crystal; symmetry; system; theory; remark; result
CaIn2; Cmcm; Pb substituting for In, under +1% of biaxial strain in the (10-10) plane, 25% Pb; r2SCAN; -; density of states within about 0.4 eV of the Fermi level 0.361 states/eV per atom
hexagonal MoTaN2; P6_3/mmc; O at the N position (O_N), 25% O substitution; PBEsol; -; density of states within about 0.4 eV of the Fermi level 0.283 states/eV per atom
monoclinic Ni2Co3Si10; C2/m; Zn at the Si position (Zn_Si) (site 5 of 5), 1 out of 30; PBEsol; -; density of states within about 0.4 eV of the Fermi level 0.247 states/eV per atom
cobalt triphosphide skutterudite; -; -; PBEsol; doubtful; density of states within about 0.4 eV of the Fermi level 0.052 states/eV per atom
hexagonal Ga3Hf5; P6_3/mcm; neutral Ga self-interstitial (Ga_i), simulation box of 32 atoms; rev-vdW-DF2; doubtful: the average over energy may be far from the value at the Fermi level itself, and can even change the other way; density of states within about 0.4 eV of the Fermi level 0.766 states/eV per atom
monoclinic MoHfW2S4Se4; Pm; -; LDA; doubtful; density of states within about 0.4 eV of the Fermi level 0.330 states/eV per atom
Fe2AsI; -; Te at the As position (Te_As) in a sheet, 25% Te substitution; PBEsol; -; "density of states within about 0.4 eV of the Fermi level 0.577 states/eV per atom; spin polarisation near the Fermi level -23.30 %; net spin moment of the cell 22.66 μB; largest spin moment on one atom 2.708 μB"
hexagonal Ag3Au; P-6m2; neutral missing Ag atom (v_Ag) (next to 9 Ag and 3 Au), simulation box of 36 atoms; PBEsol; -; density of states within about 0.4 eV of the Fermi level 0.315 states/eV per atom
tetragonal AlCo3Fe2; P4/mmm; -; PBE; -; "density of states within about 0.4 eV of the Fermi level 0.514 states/eV per atom; spin polarisation near the Fermi level -28.82 %; largest spin moment on one atom 2.797 μB"
L10 AuPd; -; -; PBE; doubtful; density of states within about 0.4 eV of the Fermi level 0.732 states/eV per atom
monoclinic Nb4AsP3; Cm; neutral missing P atom (v_P) (site 2 of 3), simulation box of 24 atoms; AM05; -; density of states within about 0.4 eV of the Fermi level 0.446 states/eV per atom
NbSSe; P-6m2; Mo substituting for Nb (next to 6 S), 1 in 8; GFN1-xTB (tight binding); -; density of states within about 0.4 eV of the Fermi level 0.924 states/eV per atom